Relaxed structures from a DFT study of interstitial H in amorphous In2O3

They can include metastable forms and reference structures, such as a clean host or a free molecule. Learned potentials proposed many of the starting structures, and made any amorphous part.

A periodic cell (HIn72O108, charge +1), relaxed in r2SCAN:
181
Lattice="13.5484 0 0 0 13.5484 0 0 0 13.5484" pbc="T T T"
O 5.298 4.721 0.095
In 9.656 6.363 0.129
In 0.567 2.666 0.151
O 10.931 10.917 0.304
In 3.86 11.314 0.357
In 12.871 6.68 0.632
O 0.765 11.429 0.725
In 11.233 3.662 0.756
O 1.144 0.853 0.994
O 12.852 8.771 1.008
O 9.894 8.268 1.062
O 2.751 9.549 1.127
In 12.386 12.163 1.112
O 3.085 6.363 1.257
In 4.343 8.112 1.29
O 5.672 11.056 1.349
In 6.816 5.469 1.367
O 4.504 2.307 1.522
O 11.21 5.669 1.528
In 9.229 10.347 1.468
In 9.317 0.699 1.65
In 3.769 4.389 1.675
O 8.25 12.46 1.703
In 3.074 0.692 1.779
O 6.253 7.419 1.824
O 13.007 3.127 1.94
O 8.684 5.19 2.132
O 10.344 2.508 2.201
O 0.523 6.107 2.168
O 3.107 12.163 2.258
O 11.273 13.458 2.408
O 7.805 1.968 2.521
In 1.628 10.778 2.691
O 5.553 4.539 2.912
O 2.278 3.863 3.042
In 12.229 9.231 2.959
O 13.084 11.246 2.973
In 6.611 11.957 3.044
O 7.84 10.111 3.104
O 5.358 0.065 3.203
In 5.9 2.1 3.198
In 1.839 7.249 3.175
In 10.118 6.392 3.256
In 12.019 1.804 3.36
In 0.302 4.487 3.4
O 3.659 8.134 3.362
O 10.56 10.477 3.367
In 7.018 8.261 3.501
In 8.938 3.437 3.586
O 0.739 8.994 3.652
O 2.684 0.856 3.859
O 11.754 7.473 3.944
O 8.729 7.493 4.327
In 11.909 12.269 4.311
In 3.753 12.623 4.311
O 5.264 10.936 4.383
O 10.23 4.802 4.584
O 12.909 0.496 4.69
In 2.895 2.781 4.672
O 12.816 3.287 4.688
O 2.517 10.85 4.718
In 9.066 10.727 4.831
O 4.913 2.469 4.946
O 7.335 3.787 4.926
O 0.929 6.183 4.899
O 10.066 1.984 4.984
In 5.751 5.261 4.995
O 5.839 7.45 5.005
O 7.696 12.437 4.96
In 4.296 9.129 5.076
O 3.798 4.807 5.631
In 1.024 9.693 5.671
O 10.347 12.208 5.679
In 12.488 6.901 5.777
In 9.104 0.357 5.898
O 13.336 11.422 5.906
In 11.234 3.665 6.016
O 7.879 9.663 6.142
In 6.12 11.478 6.23
O 1.648 2.603 6.284
In 2.542 6.247 6.318
O 2.611 8.345 6.3
O 4.637 13.102 6.317
In 8.342 7.504 6.373
In 0.012 1.244 6.493
H 12.766 12.055 6.483
O 13.043 8.676 6.644
In 5.515 1.619 6.675
In 7.857 3.727 6.943
O 7.138 5.791 6.883
O 4.996 9.803 6.948
O 7.539 1.326 6.955
O 10.395 7.41 7.025
O 12.242 5.334 7.095
O 12.479 13.112 7.515
O 12.35 2.609 7.564
O 9.776 3.909 7.638
O 6.003 3.441 7.768
O 1.396 0.284 7.941
In 2.708 3.215 7.938
O 1.756 5.195 7.907
O 7.09 11.966 7.983
In 3.398 13.174 8.004
O 9.717 0.454 8.107
In 11.501 9.037 8.093
In 0.522 11.837 8.14
O 4.062 1.633 8.171
In 3.537 8.933 8.231
O 2.453 11.069 8.174
O 4.227 6.845 8.285
In 7.853 10.058 8.279
O 9.921 10.444 8.254
O 7.829 7.946 8.406
In 10.873 12.294 8.519
In 13.442 4.402 8.628
In 10.635 5.909 8.573
In 6.249 6.388 8.748
In 7.75 0.157 8.891
In 10.681 2.359 8.985
O 12.554 10.681 8.974
O 1.19 2.885 9.444
O 11.939 7.478 9.392
O 1.856 8.079 9.465
In 5.502 3.026 9.748
O 3.612 4.039 9.652
O 11.607 4.296 9.721
In 2.704 6.124 9.661
In 0.52 0.957 9.868
O 4.26 9.741 9.979
O 3.692 12.972 10.026
O 12.016 1.123 10.074
O 6.408 1.167 10.111
O 9.192 6 10.107
O 0.82 12.388 10.313
O 9.133 2.53 10.393
O 6.437 4.844 10.366
O 0.483 5.602 10.436
O 7.564 9.953 10.372
In 2.814 11.134 10.352
In 8.494 7.921 10.524
O 6.38 7.517 10.618
In 0.092 7.745 10.576
O 10.801 12.238 10.703
O 8.155 12.873 10.82
In 12.65 11.401 11.041
In 2.623 3.072 11.277
In 8.438 4.421 11.339
O 10.001 9.146 11.3
In 9.12 11.087 11.35
In 5.724 9.491 11.391
In 4.932 0.051 11.516
O 4.504 2.22 11.6
In 12.134 4.954 11.602
O 3.486 5.884 11.572
In 8.105 1.218 11.762
O 1.341 1.445 11.769
O 13.058 9.544 11.772
In 11.364 0.769 11.991
In 5.55 6.213 12.048
O 5.301 11.466 12.156
O 2.311 10.999 12.305
O 11.549 6.921 12.504
O 7.513 3.035 12.632
O 10.23 4.548 12.63
O 0.935 7.527 12.657
O 12.789 12.913 12.657
O 12.197 2.534 12.789
O 7.732 6.04 12.884
O 5.01 8.171 12.872
In 1.421 13.081 12.864
O 6.417 0.504 13.012
In 2.016 5.808 13.023
In 11.252 9.009 12.973
O 9.661 0.712 13.133
O 8.194 10.551 13.146
O 13.51 4.86 13.188
In 5.649 2.584 13.32
O 2.425 3.716 13.326
In 1.07 9.533 13.316
O 3.522 13.372 13.288
In 6.886 12.064 13.525

A periodic cell (HIn72O108, charge +1), relaxed in HSE06:
181
Lattice="13.5484 0 0 0 13.5484 0 0 0 13.5484" pbc="T T T"
O 5.28 4.719 0.08
In 0.53 2.674 0.195
In 9.656 6.386 0.151
In 3.873 11.324 0.337
O 10.993 10.896 0.422
In 12.88 6.689 0.655
In 11.242 3.695 0.793
O 0.781 11.413 0.757
O 1.15 0.851 0.942
O 9.857 8.306 1.033
O 12.859 8.767 1.025
O 2.784 9.563 1.089
O 3.061 6.335 1.215
In 12.43 12.179 1.159
In 6.824 5.449 1.337
In 4.324 8.082 1.275
O 5.69 11.104 1.345
O 4.497 2.297 1.492
O 11.2 5.701 1.542
In 9.25 10.395 1.474
In 3.054 0.683 1.735
In 9.326 0.722 1.661
In 3.789 4.401 1.678
O 8.267 12.486 1.741
O 6.231 7.386 1.822
O 13.014 3.135 2.001
O 10.338 2.528 2.22
O 8.671 5.228 2.166
O 0.5 6.098 2.21
O 3.133 12.177 2.234
O 11.3 13.481 2.44
O 7.813 1.974 2.564
In 1.653 10.796 2.678
O 5.573 4.527 2.875
O 2.298 3.872 3.035
In 12.255 9.263 2.97
O 13.114 11.279 3.035
O 7.895 10.1 3.105
In 6.644 11.922 3.059
O 5.415 0.026 3.239
In 5.887 2.045 3.152
In 1.839 7.23 3.176
In 10.148 6.388 3.287
In 11.987 1.82 3.411
In 0.323 4.469 3.434
O 3.652 8.116 3.354
In 7.123 8.221 3.422
O 10.613 10.508 3.468
In 8.929 3.452 3.604
O 0.777 8.994 3.623
O 2.753 0.879 3.813
O 11.763 7.507 3.961
In 3.783 12.624 4.284
O 8.774 7.494 4.36
O 5.287 10.899 4.39
In 11.924 12.288 4.374
In 2.947 2.788 4.65
O 10.259 4.788 4.57
O 12.812 3.292 4.721
O 2.492 10.925 4.683
O 12.889 0.508 4.767
O 4.962 2.479 4.916
In 5.772 5.276 4.931
O 0.932 6.205 4.922
O 5.924 7.446 4.936
In 9.097 10.744 4.872
O 10.072 1.987 4.992
O 7.374 3.884 4.963
O 7.74 12.417 4.978
In 4.416 9.04 5.066
O 3.828 4.868 5.524
In 1.157 9.623 5.624
In 12.498 6.941 5.788
O 10.393 12.228 5.777
In 9.112 0.375 5.916
In 11.228 3.699 6.038
O 13.305 11.265 5.989
O 1.667 2.66 6.231
O 7.913 9.68 6.167
In 6.12 11.47 6.229
In 2.541 6.197 6.321
O 2.679 8.296 6.272
H 12.674 10.593 6.296
O 4.66 13.094 6.289
In 8.334 7.539 6.397
In 0.019 1.327 6.511
O 13.009 8.757 6.59
In 5.52 1.638 6.661
O 7.527 1.326 6.937
O 7.151 5.843 6.943
O 5.004 9.773 6.939
In 7.835 3.791 6.979
O 12.239 5.387 7.103
O 10.376 7.445 7.08
O 12.324 2.672 7.578
O 9.761 3.948 7.641
O 1.476 0.275 7.779
O 6.002 3.435 7.784
O 1.771 5.152 7.911
In 2.643 3.126 7.968
In 0.487 11.889 7.989
O 7.068 11.974 7.979
In 3.42 13.147 7.965
O 12.579 13.403 7.96
O 9.699 0.479 8.104
O 4.063 1.621 8.13
O 2.406 11.048 8.127
In 3.541 8.92 8.23
In 11.473 9.03 8.157
O 4.244 6.841 8.312
In 7.869 10.097 8.296
O 9.926 10.479 8.283
O 7.826 8.001 8.431
In 10.886 12.336 8.486
In 13.421 4.421 8.646
In 10.617 5.936 8.593
In 6.26 6.426 8.781
In 7.726 0.18 8.867
O 12.552 10.697 8.877
In 10.629 2.413 9.02
O 1.091 2.804 9.377
O 11.959 7.486 9.424
O 1.849 8.023 9.408
In 2.72 6.087 9.647
In 0.307 0.886 9.72
O 3.529 3.959 9.695
O 11.587 4.366 9.733
In 5.472 3.039 9.753
O 4.184 9.733 9.998
O 3.758 12.907 9.967
O 6.386 1.179 10.091
O 9.178 6.045 10.134
O 11.906 1.328 10.238
O 0.802 12.37 10.218
In 2.74 11.153 10.295
O 9.028 2.618 10.354
O 6.391 4.866 10.376
O 7.545 9.989 10.387
O 0.481 5.601 10.451
In 8.49 7.969 10.533
O 6.394 7.542 10.642
In 0.137 7.747 10.572
O 10.836 12.226 10.677
O 8.205 12.933 10.77
In 12.671 11.374 10.962
In 2.535 2.897 11.237
O 9.99 9.186 11.315
In 9.119 11.134 11.311
In 8.412 4.456 11.359
In 5.683 9.507 11.367
In 4.936 0.023 11.484
O 1.245 1.327 11.643
O 4.466 2.174 11.585
In 12.09 5.057 11.6
O 3.489 5.977 11.554
In 8.099 1.253 11.737
O 13.061 9.543 11.758
In 5.532 6.239 12.049
In 11.371 0.726 12.089
O 5.318 11.464 12.169
O 2.269 11.022 12.266
O 11.531 6.957 12.545
O 7.479 3.046 12.629
O 10.236 4.567 12.65
O 0.935 7.525 12.665
O 12.785 12.836 12.658
In 1.405 13.074 12.814
O 7.737 6.031 12.908
O 5.042 8.19 12.884
O 6.411 0.507 12.972
O 12.169 2.436 12.969
In 1.999 5.775 12.958
In 11.248 9.039 12.985
O 9.614 0.707 13.14
O 8.272 10.675 13.147
O 2.347 3.683 13.224
O 13.443 4.868 13.192
In 5.612 2.585 13.272
In 1.07 9.543 13.311
O 3.506 13.36 13.256
In 6.897 12.101 13.54
